Calculated properties

Q: What does HSE06 give for Cu2HgSnSSe3 in Cm (-0.5% uniaxial strain along [001])?
A: The calculated E$_{g}$^dir is 0.457 eV.